compound  case  method  remark  result
the transition state for diffusion of F into the Si-terminated NiSi2(111) surface  the most weakly bound atom of an adsorbed layer of 9.8 F atoms/nm² (5 per cell), with the others left on the surface, between its most stable site up to 2.58 Å deep and that 2.58 to 5.16 Å deep  rev-vdW-DF2  a whole plane shifted sideways, so it may depend on the slab's size  largest displacement of a host atom (in the cell, from all its F atoms together) 1.09 Å; strain energy of the host lattice (in the cell, from all its F atoms together) 3.47 eV
Sc-terminated ScSi(010) with subsurface interstitial P  axes c < a < b, 1.7 P atoms/nm², most stable site 2.15 to 4.3 Å deep  rev-vdW-DF2  -  largest displacement of a host atom 0.28 Å; strain energy of the host lattice 0.93 eV
transition-state structure for F diffusing into Ti5Si3(0001) (Si/Ti termination)  the most weakly bound atom of an adsorbed layer of 10.4 F atoms/nm² (5 per cell), with the others left on the surface, between its most stable site up to 2.15 Å deep and that 2.15 to 4.3 Å deep  rev-vdW-DF2  -  largest displacement of a host atom (in the cell, from all its F atoms together) 0.58 Å; strain energy of the host lattice (in the cell, from all its F atoms together) 2.34 eV
activated complex for nitrogen diffusion into the aluminum-terminated (110) face of Al3Ti  the most weakly bound atom of an adsorbed layer of 10.0 N atoms/nm² (7 per cell), with the others left on the surface, between its most stable site up to 2.15 Å deep and that 2.15 to 5 Å deep  rev-vdW-DF2  the layer reconstructs the surface, and other reconstructions may be lower; a whole plane shifted sideways, so it may depend on the slab's size; the saddle leads to a state with a displaced host atom  largest displacement of a host atom (in the cell, from all its N atoms together) 1.98 Å; strain energy of the host lattice (in the cell, from all its N atoms together) 6.77 eV
atomic N on the Al-terminated Al3Ta(110) surface  the most weakly bound atom of an adsorbed layer of 4.3 N atoms/nm² (3 per cell), with the others left on the surface, most stable site  rev-vdW-DF2  -  largest displacement of a host atom (in the cell, from all its N atoms together) 0.60 Å; strain energy of the host lattice (in the cell, from all its N atoms together) 2.11 eV
transition-state structure for N diffusing into TiSi(210) (Si/Ti termination)  axes b < c < a, 1.0 N atoms/nm², between its most stable site up to 2.15 Å deep and that 2.15 to 4.3 Å deep  rev-vdW-DF2  -  largest displacement of a host atom 0.43 Å; strain energy of the host lattice 1.02 eV
B at a subsurface interstitial site of the Co/Si-terminated CoSi2(110) surface  1.2 B atoms/nm², most stable site 2.15 to 4.3 Å deep  rev-vdW-DF2  -  largest displacement of a host atom 1.11 Å; strain energy of the host lattice 1.83 eV
the transition state for diffusion of H into the Si-terminated hexagonal MoSi2(10-11) surface  1.4 H atoms/nm², between its most stable site on the surface and that up to 2.15 Å deep  rev-vdW-DF2  -  largest displacement of a host atom 1.20 Å; strain energy of the host lattice 0.59 eV
subsurface interstitial N under the Ru(10-10) surface  the most weakly bound atom of an adsorbed layer of 10.1 N atoms/nm² (7 per cell), with the others left on the surface, most stable site 2.15 to 4.3 Å deep  rev-vdW-DF2  -  largest displacement of a host atom (in the cell, from all its N atoms together) 0.64 Å; strain energy of the host lattice (in the cell, from all its N atoms together) 2.85 eV
Si-terminated TaSi2(10-12) with subsurface interstitial P  1.0 P atoms/nm², most stable site 2.15 to 4.3 Å deep  rev-vdW-DF2  metastable, as a structure with a displaced host atom lies over 1 eV lower  largest displacement of a host atom 0.93 Å; strain energy of the host lattice 4.00 eV
B absorbed interstitially below the stepped Ir(211) surface  1.4 B atoms/nm², most stable site up to 2.15 Å deep  rev-vdW-DF2  -  largest displacement of a host atom 1.07 Å; strain energy of the host lattice 1.37 eV
transition state for N diffusion into the ferromagnetic Ni(111) surface  2.1 N atoms/nm², between its most stable site up to 2.15 Å deep and that 2.15 to 4.3 Å deep  rev-vdW-DF2  -  largest displacement of a host atom 0.26 Å; strain energy of the host lattice 1.15 eV
transition state for diffusion of H into the Si/Ti-terminated C54-TiSi2(131) surface  axes a < b < c, 1.4 H atoms/nm², between its most stable site on the surface and that up to 2.15 Å deep  rev-vdW-DF2  -  largest displacement of a host atom 0.79 Å; strain energy of the host lattice 0.61 eV
interstitial N in the Cu(111) subsurface  the most weakly bound atom of an adsorbed layer of 9.9 N atoms/nm² (5 per cell), with the others left on the surface, most stable site up to 2.15 Å deep  rev-vdW-DF2  the layer reconstructs the surface, and other reconstructions may be lower; metastable, as a structure with a displaced host atom lies over 1 eV lower  largest displacement of a host atom (in the cell, from all its N atoms together) 1.54 Å; strain energy of the host lattice (in the cell, from all its N atoms together) 3.50 eV
F at a subsurface interstitial site of the Al/Ir-terminated IrAl(110) surface  the most weakly bound atom of an adsorbed layer of 5.9 F atoms/nm² (3 per cell), with the others left on the surface, most stable site up to 2.15 Å deep  rev-vdW-DF2  a whole plane shifted sideways, so it may depend on the slab's size  largest displacement of a host atom (in the cell, from all its F atoms together) 0.60 Å; strain energy of the host lattice (in the cell, from all its F atoms together) 2.39 eV
O* on Rh(111)  the most weakly bound atom of an adsorbed layer of 14.2 O atoms/nm² (8 per cell), with the others left on the surface, most stable site  rev-vdW-DF2  -  largest displacement of a host atom (in the cell, from all its O atoms together) 0.18 Å; strain energy of the host lattice (in the cell, from all its O atoms together) 0.63 eV